{"formula": "zirconium sulfide Zr₂S₃", "sg": "#148", "xc": "PBEsol", "volume [Å³/atom]": 20.2}
{"formula": "Sr6TiO8", "sg": "Fm-3m", "case": "K substituting for Sr, 1 in 12", "xc": "r2SCAN", "remark": "doubtful", "net spin moment of the cell [μB]": 0.999}
{"formula": "TaW6Mo", "sg": "P4/mmm", "case": "Nb substituting for Ta, 1 in 4", "xc": "PBEsol", "density of states within about 0.4 eV of the Fermi level [states/eV per atom]": 0.427}
{"formula": "CuInSn", "sg": "P4/nmm", "xc": "PBEsol", "volume [Å³/atom]": 21.0}
{"formula": "Al₅GaP₄As₂", "sg": "#156", "case": "Pb atom occupying a Ga lattice site, 1 of 4 replaced", "xc": "r2SCAN", "calculated widest gap near the Fermi level [eV]": 0.834, "calculated gap between filled and empty levels [eV]": 0.000}
{"formula": "cesium silver tin chloride CsAgSnCl₆", "sg": "#149", "case": "(112̄0) face, 6.8 Å thick", "xc": "HSEsol", "remark": "doubtful: it includes the strain energy of another functional's geometry", "surface energy [J/m2]": 0.18}
{"formula": "intermetallic Ca₂LaAl₉", "sg": "#166", "case": "Mg atom occupying a Ca lattice site, 1 of 8 replaced", "xc": "r2SCAN", "substitution energy [eV]": 1.12}
{"formula": "intermetallic Sc₄FeGa₃ (110) surface", "sg": "#123", "case": "6.8 Å thick", "xc": "r2SCAN", "surface energy [J/m2]": 1.35}
{"formula": "intermetallic TiRh₅Ga₄ (110) surface", "sg": "#123", "case": "8.3 Å thick", "xc": "PBEsol", "work function [eV]": 4.76}
{"formula": "Ba4SiCl4", "sg": "C2/m", "case": "La substituting for Ba (next to 4 Cl and 2 Si), 1 in 12", "xc": "r2SCAN", "lattice constant a [Å]": 15.21, "lattice constant b [Å]": 4.667, "lattice constant c [Å]": 11.67, "mean distance from the doped site to its 6 nearest neighbours [Å]": 3.152, "change in volume per atom [%]": -3.799}
{"formula": "intermetallic Mg₃YSc₃", "sg": "#176", "xc": "r2SCAN+D3(BJ)-ATM", "density of states within about 0.4 eV of the Fermi level [states/eV per atom]": 1.293}
{"formula": "intermetallic Pd₅AuCu₂", "sg": "#139", "xc": "HSE06", "formation energy [eV/atom]": -0.13}
{"formula": "intermetallic Ag₉Cu", "sg": "#123", "xc": "EAM (force field)", "shear modulus (Hill average) [GPa]": 31.97, "Young's modulus (Hill average) [GPa]": 87.38, "elastic constant C11 [GPa]": 163.4, "elastic constant C12 [GPa]": 65.53, "elastic constant C13 [GPa]": 98.06, "elastic constant C33 [GPa]": 131.7}
{"formula": "InSbS", "sg": "C2/m", "case": "sheet, 2 layers", "xc": "r2SCAN+D4", "mean electron effective mass [m_e]": 0.23}
{"formula": "intermetallic PtNi₃", "sg": "#166", "xc": "r2SCAN", "formation energy [eV/atom]": 0.02}
{"formula": "PbGeI₄", "sg": "#12", "case": "atomically thin sheet, number of layers: 1", "xc": "r2SCAN", "ionization energy [eV]": 6.33}
{"formula": "YSc3In2N6", "sg": "C2", "xc": "PBEsol", "shear modulus (Hill average) [GPa]": 113.0, "Young's modulus (Hill average) [GPa]": 283.1, "Poisson's ratio (Hill average)": 0.253}
{"formula": "Mo2RuAl5", "sg": "P4/mmm", "case": "neutral Al vacancy (next to 8 Al and 4 Mo), 32-atom cell", "xc": "r2SCAN", "mean outward shift of the defect site's first shell of neighbours [Å]": -0.013, "largest shift of a host atom [Å]": 0.081}
{"formula": "intermetallic Zr₂Ni₂Li", "sg": "#127", "xc": "PBEsol+DMFT", "largest lasting moment of a d shell in the paramagnet [μB]": 0.037, "largest instantaneous moment of a d shell [μB]": 1.038, "mass enhancement of the quasiparticles": 1.064}
{"formula": "yttrium scandium oxide YScO₃", "sg": "#148", "case": "(101̄1) face, 18.2 Å thick", "xc": "HSE03+SOC", "ionization energy [eV]": 5.40}
{"formula": "B₄PAs₂Sb", "sg": "#160", "xc": "r2SCAN", "calculated band gap [eV]": 0.70}
{"formula": "ScIrAl2", "sg": "Cmcm", "case": "(001) surface, 3.5 Å film", "xc": "r2SCAN", "surface energy [J/m2]": 1.84}
{"formula": "intermetallic CaMgAu₄In₂", "sg": "#12", "xc": "mBEEF", "density of states within about 0.4 eV of the Fermi level [states/eV per atom]": 0.308}
{"formula": "Pt₄SSe₆Te", "sg": "#8", "case": "neutral missing Pt atom (site 3 of 4), 24-atom supercell, referenced to the pure elements", "xc": "LDA", "remark": "doubtful: it includes the strain energy of another functional's geometry", "formation energy [eV]": 2.87}